{"compound": "yttrium indium rhodium oxide (Y₃InRh₄O₁₂)", "space_group": "No. 146", "method": "r²SCAN", "mass density [g/cm3]": 6.92, "energy above the convex hull of competing phases [meV atom⁻¹]": 74, "cohesive energy [eV per atom]": 5.61}
{"compound": "Ir3Ge7", "space_group": "Im-3m", "system": "(321) surface", "method": "r²SCAN", "vacuum work function [eV]": 4.6}
{"compound": "strontium yttrium nitride (Sr₂YN₂)", "space_group": "No. 164", "method": "r²SCAN", "ΔE_f [eV per atom]": -1.1}
{"compound": "BeO", "space_group": "Fm-3m", "method": "r2SCAN+U", "computed band-gap energy [eV]": 9.5, "expt.": "BeO (P63mc): band gap = 10.4 eV"}
{"compound": "Co3Be3SiB2", "space_group": "P-62m", "method": "PBEsol", "elastic shear modulus [GPa]": 109, "E [GPa]": 282}
{"compound": "Ni2Al3Si", "space_group": "R3m", "system": "spin-orbit: if heavy", "method": "r2SCAN with the coupling to phonons", "r2SCAN electronic specific heat coefficient γ, including any spin-orbit correction [mJ/(mol K²)]": 7.25}
{"compound": "m-VLaO₄", "system": "temperature: 600", "method": "r²SCAN", "phonon thermal conductivity along the c axis at 600 K from r2SCAN Boltzmann transport calculations [W/m-K]": 1.60}
{"compound": "Sc2S3", "space_group": "P63/m", "method": "HSE06", "computed band-gap energy [eV]": 2.0, "expt.": "Sc2S3 (Fddd): band gap = 2.78 eV"}